First-principles data

According to r2SCAN with spin-orbit coupling, Ge3Se2S in C2/m has an inversion energy by r2SCAN (negative if inverted) of 0.10 eV. At the r2SCAN+rVV10 level, Tl3AsS3(210) in P213 shows a surface energy of 0.39 J/m2.